Simulation summary

According to r2SCAN, LiO₂Cl in Cmcm has a static dielectric constant κ of 4.9.
At the r2SCAN+D3(BJ) level, KNbSe3 in R-3 (remark: doubtful) shows a static dielectric constant κ of 13.8.
According to r2SCAN, Zn₄AsPN₆ in Cm (-1% biaxial strain parallel to (010)) has a static dielectric constant κ of 10.4.
According to PBEsol, MgTiRhAl in F4̄3m (at the lattice parameters of MgTiRhGa) has a static dielectric constant κ of 40.7.
At the PBEsol level, Li2SrCaAs2 in P-3m1 (remark: doubtful) shows a static dielectric constant κ of 28.1.
According to PBEsol, LiYS₂ in I4̄2d has a static dielectric constant κ of 7.4.
At the r2SCAN level, Mg₂Zn₃CdSe₂Te₄ in C2 shows a static dielectric constant κ of 9.4.
According to r2SCAN, Ca₂La₂Ag₂SeS₅ in Cm (remark: doubtful) has a static dielectric constant κ of 16.7.
According to PBEsol, Sc3AlO6 in P-3m1 has a static dielectric constant κ of 59.6.
According to PBEsol, Cs₂H₄AsP in Imm2 has a static dielectric constant κ of 9.9.
At the r2SCAN+D3(BJ) level, Sr₂ZnPAs in P2₁/m (remark: doubtful) shows a static dielectric constant κ of 16.9.
At the r2SCAN level, LaAsO4 in I41/a shows a static dielectric constant κ of 14.5.
At the PBEsol level, BaBi₂O₄ in C2/m shows a static dielectric constant κ of 30.5.
According to r2SCAN, Sc₂HfO₅ in C2/c has a static dielectric constant κ of 19.7.
According to r2SCAN+D3(BJ), Au2Ga2SeS3 in Cm has a static dielectric constant κ of 9.3.
At the PBEsol level, Na₃HF₂ in Immm shows a static dielectric constant κ of 6.4.